Computed values

Compound	Symmetry	System	Theory	Result
Ca<sub>5</sub>Ag<sub>4</sub>Zn	P4/mmm	-	DFT (PBEsol)	D(E) averaged from about 0.2 eV below to about 0.2 eV above E<sub>F</sub> 0.726 states/eV per atom; Hill shear modulus 15.97 GPa; Young's modulus (Voigt–Reuss–Hill average) 42.44 GPa; second-order elastic constant C<sub>11</sub> 52.61 GPa; second-order elastic constant C<sub>12</sub> 39.03 GPa; second-order elastic constant C<sub>13</sub> 32.82 GPa
C40 NbGe<sub>2</sub>	-	(0001) surface, 9.0 Å thick layer	HSE12	D(E) averaged from about 0.2 eV below to about 0.2 eV above E<sub>F</sub> 0.552 states/eV per atom
Mn<sub>2</sub>Rh<sub>6</sub>B	Fm-3m	(111) surface, 17.9 Å thick layer	HSE06 hybrid DFT	D(E) averaged from about 0.2 eV below to about 0.2 eV above E<sub>F</sub> 0.470 states/eV per atom; spin polarisation of the electronic states near the Fermi level -1.57 %; maximum spin magnetic moment on a single atom 4.544 Bohr magnetons
Ca5LaN4	C2/m	-	DFT (PBEsol)	D(E) averaged from about 0.2 eV below to about 0.2 eV above E<sub>F</sub> 0.238 states/eV per atom; Hill shear modulus 35.67 GPa; Young's modulus (Voigt–Reuss–Hill average) 89.30 GPa; Poisson's ratio (Hill) 0.252; polycrystalline P-wave velocity 5.720 km s⁻¹; transverse wave speed c<sub>T</sub> in a polycrystalline solid 3.294 km s⁻¹